{"compound": "KCoO2", "space_group": "P4/nmm", "method": "r2SCAN+U+rVV10", "formation energy [eV/atom]": -1.42}
{"compound": "Y2PSe", "space_group": "P4/mmm", "method": "r2SCAN+rVV10", "density [g/cm³]": 5.18, "energy above competing phases [meV/atom]": 40, "cohesive energy [eV/atom]": 5.76, "states at Fermi level [per eV per atom]": 0.29}
{"compound": "α-cesium molybdate", "method": "r2SCAN+U", "magnetic moment [μB/atom]": 0.00}
{"compound": "Sr2MgTeO6", "space_group": "I4/m", "method": "r²SCAN", "density [g/cm³]": 5.65, "energy above competing phases [meV/atom]": -64, "cohesive energy [eV/atom]": 5.01}
{"compound": "Pd2CaAs2", "space_group": "I4/mmm", "method": "r²SCAN", "magnetic moment [μB/atom]": 0.00}
{"compound": "CoFeB2", "space_group": "Pmn21", "method": "r²SCAN", "bulk modulus [GPa]": 263}
{"compound": "V2MgO5", "space_group": "Cmcm", "system": "temperature: 300", "method": "Boltzmann equation in r2SCAN+U", "mean width of the phonons, as a share of their frequency, in r2SCAN+U at 300 K [%]": 2.6, "share of the lattice thermal conductivity that is tunnelling between modes at 300 K by the Boltzmann equation in r2SCAN+U [%]": 6.28}
{"compound": "RbMn4O8", "space_group": "Cm", "system": "temperature: 300", "method": "Boltzmann equation in the hybrid HSE06", "remark": "without scattering by spins", "mean lattice thermal conductivity at 300 K by the Boltzmann equation in HSE06 [W/(m K)]": 10.93, "lattice thermal conductivity in HSE06 at 300 K in the worst direction [W/(m K)]": 2.91, "ratio of the lattice thermal conductivity in HSE06 at 300 K in the best direction to that in the worst": 8.3}
{"compound": "dolomite-type MgSnB2O6(10-14) surface", "method": "r²SCAN", "ionization potential [eV]": 7.14}
{"compound": "MgHgSe2", "space_group": "I-42d", "method": "HSE06", "calculated least direct gap [eV]": 1.65, "calculated band gap with spin-orbit coupling [eV]": 1.54}
{"compound": "CaCo6O12", "space_group": "P-1", "system": "temperature: 300", "method": "Boltzmann equation in r2SCAN+U", "remark": "without scattering by spins", "mean lattice thermal conductivity at 300 K by the Boltzmann equation in r2SCAN+U [W/(m K)]": 28.44, "lattice thermal conductivity in r2SCAN+U at 300 K in the worst direction [W/(m K)]": 3.57, "ratio of the lattice thermal conductivity in r2SCAN+U at 300 K in the best direction to that in the worst": 12.1}
{"compound": "Al8Ti5B26", "space_group": "P6/mmm", "method": "r²SCAN", "density [g/cm³]": 3.70, "energy above competing phases [meV/atom]": 20, "cohesive energy [eV/atom]": 5.91, "states at Fermi level [per eV per atom]": 0.14}
{"compound": "Be2CuBS4", "space_group": "Pmn21", "method": "GGA-PBEsol", "density [g/cm³]": 3.27, "energy above competing phases [meV/atom]": 1}
{"compound": "LaAsSe", "space_group": "Pnma", "method": "r2SCAN+rVV10", "calculated band gap [eV]": 0.00}
{"compound": "AgScS2", "space_group": "R-3m", "system": "(10-14) surface", "method": "r²SCAN", "surface energy [J/m2]": 0.33}
{"compound": "Sc3Te2Se", "space_group": "I4/mmm", "method": "r2SCAN+rVV10", "magnetic moment [μB/atom]": 0.00}
{"compound": "orthorhombic silicon disulfide", "space_group": "Ibam", "method": "r2SCAN+rVV10", "bulk modulus [GPa]": 17}
{"compound": "Bi2Mg2Ba(01-11) surface", "space_group": "P-3m1", "method": "r²SCAN", "ionization potential [eV]": 3.81}
{"compound": "Gd2GeO5", "space_group": "P21/c", "method": "r²SCAN", "density [g/cm³]": 7.10, "energy above competing phases [meV/atom]": -5, "cohesive energy [eV/atom]": 6.36, "experimental value": "density = 7.07 g/cm³"}
{"compound": "ordered In0.5Al1.5S3", "space_group": "R3", "method": "HSE06", "formation energy [eV/atom]": -1.02}
{"compound": "PbAl6P6Te2S24", "space_group": "P1", "method": "HSE06 with spin-orbit coupling", "excess of the least direct gap over the band gap with spin-orbit coupling in HSE06 [eV]": 0.23}
{"compound": "ZnHfF6", "space_group": "R-3", "method": "r²SCAN", "formation energy [eV/atom]": -3.51}
{"compound": "Al2SiB2", "space_group": "P3m1", "method": "r²SCAN", "magnetic moment [μB/atom]": 0.00}
{"compound": "ScCsTe2(10-14) surface", "space_group": "R-3m", "method": "r2SCAN+rVV10", "surface energy [J/m2]": 0.32}